Simulation summary

Within PET-OMAD-S (machine-learned potential), a germanium substitutional on indium in rock-salt indium arsenide (space group Fm3̄m) (1 in 16) is found to have a substitutional energy of 0.35 eV.

Within r2SCAN+rVV10, a carbon substitutional on nitrogen (site 2 of 3) in Zr₄Hf₃N₇ (space group R3) (1 in 14) is found to have a substitutional energy of 1.41 eV.

Li substituting for Si in orthorhombic SiSe2 (space group Ibam) (1 in 12) was studied in BEEF-vdW, where its substitutional energy equals 2.05 eV.

Within HSE06+D3(BJ), a bromine substitutional on sulfur (next to 3 Sn) in SnHfS₂Se₂ (space group C2/m) (1 in 8) (remark: doubtful: it includes the strain energy of another functional's geometry) is found to have a substitutional energy of 0.16 eV.

Within HSE06+D3(BJ), a sulfur substitutional on selenium (next to 1 Ir and 2 Sn) in SnIrSe₄ (space group C2/m) (1 in 24) (remark: doubtful: it includes the strain energy of another functional's geometry) is found to have a substitutional energy of -0.22 eV.

Within hybrid DFT (HSE06), a hafnium substitutional on calcium in Ga₂Pt₂CaBa (space group P3̄m1) (1 in 4) is found to have a substitutional energy of -0.38 eV.

A molybdenum substitutional on phosphorus in Ag₃PSe₄ (space group P4̄3n) (1 in 4) was studied in LAK (remark: doubtful: it includes the strain energy of another functional's geometry), where its substitutional energy equals -0.14 eV.

Hg substituting for Cd (next to 4 Te) in PbCd2STe2 (space group P3m1) (1 in 8) was studied in hybrid DFT (HSE06), where its substitutional energy equals 0.66 eV.

A gallium substitutional on indium in Al₂InAs₃ (space group Pmn2₁) (1 in 4) was studied in DFT (r2SCAN), where its substitutional energy equals -0.16 eV.

A bromine substitutional on sulfur in PtY₆Te₃S₂ (space group C2/m) (1 in 8) was studied in DFT (r2SCAN), where its substitutional energy equals 1.87 eV.

Within PET-OMat-S (machine-learned potential), a cobalt substitutional on manganese in AlRuMnTi (space group F4̄3m) (1 in 8) is found to have a substitutional energy of -0.63 eV.

Si substituting for Ge (8-fold site) in Y2Pt4InGe3 (space group C222) (1 in 9) was studied in PET-MAD-S 1.6 (machine-learned potential), where its substitutional energy equals -0.24 eV.

An indium substitutional on manganese in MnK₂Cl₄Br₂ (space group I4/mmm) (1 in 4) was studied in PET-OMat-S (machine-learned potential), where its substitutional energy equals 0.48 eV.

A zirconium substitutional on titanium in Sn₂TiS₂Se₄ (space group P3̄m1) (1 in 4) was studied in HSE06+D3(BJ) (remark: doubtful: it includes the strain energy of another functional's geometry), where its substitutional energy equals -0.93 eV.

Within DFT-LDA, a zinc substitutional on aluminum (4-fold site) in Al₄PdSi (space group R3̄m) (1 in 16) (remark: doubtful: it includes the strain energy of another functional's geometry) is found to have a substitutional energy of 0.27 eV.

Within PET-OMAD-S (machine-learned potential), an indium substitutional on tin in Sn₄AgPd (space group P4/mmm) (1 in 16) is found to have a substitutional energy of -0.03 eV.

Zn substituting for Sn (site 1 of 2) in Mn2FeSn3 (space group Cmmm) (1 in 18) was studied in DFT (r2SCAN), where its substitutional energy equals 0.52 eV.

Within PET-OMat-S (machine-learned potential), Al substituting for Fe in Fe2CoPt3Ni2 (space group Pmmm) (1 in 8) is found to have a substitutional energy of -1.55 eV.

Within SevenNet-l3i5 (machine-learned potential), a gold substitutional on palladium (12-fold site) in SnPd₇P₂ (space group Fmmm) (1 in 21) is found to have a substitutional energy of 0.70 eV.

Within PET-OMat-S (machine-learned potential), Fe substituting for Mo (site 3 of 3) in TaMo3Se8 (space group Pm) (1 in 6) (remark: doubtful: it includes the strain energy of another functional's geometry) is found to have a substitutional energy of 1.55 eV.

Within DFT-LDA, a selenium substitutional on phosphorus (site 2 of 2) in In₅P₃As₂ (space group C2/m) (1 in 9) (remark: doubtful: it includes the strain energy of another functional's geometry) is found to have a substitutional energy of -1.19 eV.

Within DFT (PBEsol), a nickel substitutional on platinum (next to 12 Pt) in CuPt₇ (space group Fm3̄m) (1 in 28) is found to have a substitutional energy of -0.08 eV.

Within r2SCAN+D3(BJ), an arsenic substitutional on selenium (site 4 of 4) in Ga₃Se₂S (space group P3m1) (1 in 12) is found to have a substitutional energy of 1.75 eV.

Within PET-OMat-S (machine-learned potential), Pd substituting for Pt (site 1 of 2) in FePt3 (space group P4/mmm) (1 in 24) is found to have a substitutional energy of 0.10 eV.